First-principles data

Calculations on Ga7P4As3 (R3m) with r2SCAN (remark: doubtful: two programs disagree under PBEsol) yield a c of 67.21 Å.

With HSE06, we obtain for Zn4BeS3Te2 (R3m) (-1% biaxial strain in the (10-10) plane) a c of 48.47 Å, a ρ of 4.686 g cm⁻³, a mean nearest-neighbor separation of 2.378 Å, a smallest first-neighbour distance of zinc of 2.312 Å, a maximum first-shell Zn–neighbour separation r_max of 2.592 Å and an out-of-plane strain normal to (10-10) of 0.923 %.

With HSE06, we obtain for LiCdPTe4 (I-4) (-1.6% uniaxial strain along [110]) a c of 10.66 Å, a ρ of 4.590 g cm⁻³, a mean nearest-neighbor separation of 2.552 Å, a smallest first-neighbour distance of cadmium of 2.836 Å, a maximum first-shell Cd–neighbour separation r_max of 2.839 Å and a strain averaged over the two transverse directions of 0.528 %.

Calculations on copper(II) oxide (P4_2/mmc) (+3% biaxial strain in the (100) plane) with r2SCAN yield a c of 5.276 Å, a ρ of 5.963 g cm⁻³, a mean nearest-neighbor separation of 1.948 Å, a smallest first-neighbour distance of oxygen of 1.936 Å, a maximum first-shell O–neighbour separation r_max of 1.984 Å and an out-of-plane strain normal to (100) of -2.740 %. Measurements on unstrained CuO (C2/c) find a density of 6.4 g/cm³ (293 to 298 K).

Calculations on Cu3Zr2 (P4/nmm) with r2SCAN (remark: doubtful: two programs disagree under PBEsol) yield a c of 14.88 Å.

Calculations on β-beryllia (+1.2% biaxial strain in the (100) plane) with r2SCAN yield a c of 2.718 Å, a ρ of 2.864 g cm⁻³, a mean nearest-neighbor separation of 1.626 Å, a smallest first-neighbour distance of oxygen of 1.626 Å, a maximum first-shell O–neighbour separation r_max of 1.687 Å and an out-of-plane strain normal to (100) of -0.840 %. When unstrained BeO (beta, tetragonal, P42/mnm) is measured, the density is 2.69 g/cm³. When unstrained BeO (β, P42/mnm) is measured, a = 4.75, c = 2.74 Å.

With HSE06, we obtain for germanium oxide (P2_1/c) (remark: doubtful: two programs disagree under PBEsol) a c of 10.34 Å.

With r2SCAN, we obtain for SnPb2SSe2 (P-3m1) (+1% biaxial strain in the (10-10) plane) a c of 10.61 Å, a ρ of 7.119 g cm⁻³, a mean nearest-neighbor separation of 3.006 Å, a smallest first-neighbour distance of tin of 3.016 Å, a maximum first-shell Sn–neighbour separation r_max of 3.028 Å and an out-of-plane strain normal to (10-10) of -0.892 %.

With r2SCAN, we obtain for ZrMo2SiC4 (P3m1) (-0.5% biaxial strain in the (10-10) plane) a c of 10.08 Å, a ρ of 5.815 g cm⁻³, a mean nearest-neighbor separation of 1.981 Å, a smallest first-neighbour distance of silicon of 1.853 Å, a maximum first-shell Si–neighbour separation r_max of 2.047 Å and an out-of-plane strain normal to (10-10) of 0.469 %.

Calculations on ZnMoO4 (P21/c) with r2SCAN (remark: doubtful: the cell may not be fully relaxed) yield a c of 11.81 Å and a ρ of 2.387 g cm⁻³. Experimentally, ZnMoO4 (P-1) has a density of 4.34 g/cm³.

Calculations on ScRbGeCl6 (P312) with HSE06 (remark: doubtful: two programs disagree under PBEsol) yield a c of 7.261 Å.

With HSE06+D3, we obtain for WMoZrO8 (P3m1) (remark: doubtful: two programs disagree under rVV10) a c of 6.133 Å.

Calculations on CsNaAg2Te2 (P-3m1) with HSE06 (remark: doubtful: two programs disagree under PBEsol) yield a c of 9.390 Å.

With r2SCAN, we obtain for ordered AlAs0.6Sb0.4 (R3m) (remark: doubtful: two programs disagree under PBEsol) a c of 51.01 Å.

Calculations on α-molybdenum monoboride (+0.8% biaxial strain in the (100) plane) with r2SCAN yield a c of 17.10 Å, a ρ of 8.521 g cm⁻³, a mean nearest-neighbor separation of 2.095 Å, a smallest first-neighbour distance of molybdenum of 2.317 Å, a maximum first-shell Mo–neighbour separation r_max of 2.532 Å and an out-of-plane strain normal to (100) of -0.513 %. Measurements on unstrained MoB (tetragonal, I41/amd) find a = 3.11, c = 16.95 Å. Measurements on unstrained MoB (α, tetragonal, I41/amd) find a density of 8.77 g/cm³.

Calculations on TlIn2RbSe4 (P-6m2) (+2% biaxial strain in the (10-10) plane) with r2SCAN yield a c of 15.94 Å, a ρ of 6.044 g cm⁻³, a mean nearest-neighbor separation of 2.921 Å, a smallest first-neighbour distance of selenium of 2.758 Å, a maximum first-shell Se–neighbour separation r_max of 2.826 Å and an out-of-plane strain normal to (10-10) of -1.538 %.